Simulation summary

D022 TaPt3 (space group I4/mmm)
functional: r2SCAN
lowest zone-center optical phonon frequency (negative if imaginary): 111.4 cm^-1

tetragonal Ag2CaO4 (space group I41/a)
functional: PBEsol
lowest zone-center optical phonon frequency (negative if imaginary): 127.9 cm^-1
lattice thermal conductivity at 300 K, averaged over x, y and z: 10.44 W/m-K
in-plane (⊥ c) lattice thermal conductivity at 300 K: 9.981 W/m-K
lattice thermal conductivity κ_L along c at 300 K: 11.37 W/m-K
isotropic average of the lattice thermal conductivity tensor at 300 K in the absence of isotopic disorder: 10.52 W/m-K

tetragonal ordered Al0.5In0.5O (space group I4mm)
functional: r2SCAN+D4
lowest zone-center optical phonon frequency (negative if imaginary): 208.0 cm^-1
direction-averaged optical dielectric constant: 4.453
long-wavelength index of refraction (isotropic average): 2.110
birefringence Δn (n_e − n_o): 0.112

orthorhombic Sn3ZnO4 (space group Amm2)
functional: HSE06+D3
lowest zone-center optical phonon frequency (negative if imaginary): 75.96 cm^-1

tetragonal W2MoPd (space group P4/mmm)
functional: PBEsol
lowest zone-center optical phonon frequency (negative if imaginary): 117.8 cm^-1

orthorhombic Cd2HgS2Se (space group Imm2)
functional: PET-OMAD-S (machine-learned potential)
lowest zone-center optical phonon frequency (negative if imaginary): 27.85 cm^-1
lattice thermal conductivity at 300 K, averaged over x, y and z: 1.834 W/m-K
isotropic average of the lattice thermal conductivity tensor at 300 K in the absence of isotopic disorder: 1.850 W/m-K

tetragonal MgZrZn (space group P4/nmm), under biaxial strain of +3.6% in the (001) plane, other dimensions fixed
functional: r2SCAN
lowest zone-center optical phonon frequency (negative if imaginary): 73.60 cm^-1

PbSiGe2 (space group C2/m)
functional: PET-OMat-S (machine-learned potential)
lowest zone-center optical phonon frequency (negative if imaginary): 27.82 cm^-1

tetragonal Ni4BC (space group P4/mmm)
functional: r2SCAN
lowest zone-center optical phonon frequency (negative if imaginary): 79.73 cm^-1

Y2IrAuC (space group P4/mmm)
functional: PBEsol
lowest zone-center optical phonon frequency (negative if imaginary): 14.48 cm^-1

HfPt4Se9Te (space group P3m1), +2.4% biaxial strain in the (0001) plane, other dimensions held
functional: r2SCAN+D3(BJ)
lowest zone-center optical phonon frequency (negative if imaginary): 13.65 cm^-1

orthorhombic CrRh (space group Pmma)
functional: PBEsol
remark: doubtful
lowest zone-center optical phonon frequency (negative if imaginary): -35.12 cm^-1

Sc3MgAg2 (space group P4/mmm)
functional: PET-MAD-S 1.6 (machine-learned potential)
lowest zone-center optical phonon frequency (negative if imaginary): 73.48 cm^-1

cubic Ba2AuP (space group Fm-3m)
functional: SOGGA11
lowest zone-center optical phonon frequency (negative if imaginary): 49.28 cm^-1
birefringence Δn (n_e − n_o): 0.000

rhombohedral RbIrSe2 (space group R-3m)
functional: PET-OMat-S+D3(BJ) (machine-learned potential)
lowest zone-center optical phonon frequency (negative if imaginary): 72.78 cm^-1

rhombohedral Sc3In3GaN7 (space group R3m)
functional: PET-OMat-S (machine-learned potential)
lowest zone-center optical phonon frequency (negative if imaginary): 63.32 cm^-1

triclinic AlIn3N2PAs (space group P1), -3% [001] uniaxial strain
functional: PET-MAD-S 1.6 (machine-learned potential)
lowest zone-center optical phonon frequency (negative if imaginary): 83.35 cm^-1

ZnHgSn2O6 (space group R3), on the lattice of ZnHgPb2O6
functional: PBEsol
lowest zone-center optical phonon frequency (negative if imaginary): 43.99 cm^-1

orthorhombic ordered ZrTaSi0.5Ge0.5 (space group Imma), +2% (001) biaxial strain
functional: PET-OMAD-S (machine-learned potential)
lowest zone-center optical phonon frequency (negative if imaginary): 53.10 cm^-1

trigonal B3PAsSb (space group P3m1), 8 GPa
functional: r2SCAN
lowest zone-center optical phonon frequency (negative if imaginary): 106.9 cm^-1
lattice thermal conductivity at 300 K, averaged over x, y and z: 252.3 W/m-K
in-plane (⊥ c) lattice thermal conductivity at 300 K: 309.0 W/m-K
lattice thermal conductivity κ_L along c at 300 K: 138.9 W/m-K
isotropic average of the lattice thermal conductivity tensor at 300 K in the absence of isotopic disorder: 299.3 W/m-K

Cd3HgTe4 (space group R3m), at 1 GPa
functional: Stillinger-Weber (force field)
lowest zone-center optical phonon frequency (negative if imaginary): 31.63 cm^-1

tetragonal Ba3Ga2O6 (space group I4/mmm)
functional: SevenNet-0 (machine-learned potential)
lowest zone-center optical phonon frequency (negative if imaginary): 61.58 cm^-1

cubic NaCdP (space group F-43m)
functional: SOGGA
lowest zone-center optical phonon frequency (negative if imaginary): 165.0 cm^-1

monoclinic Cd2Zr3O8 (space group C2/m)
functional: r2SCAN
lowest zone-center optical phonon frequency (negative if imaginary): 91.00 cm^-1
direction-averaged optical dielectric constant: 4.153
long-wavelength index of refraction (isotropic average): 2.038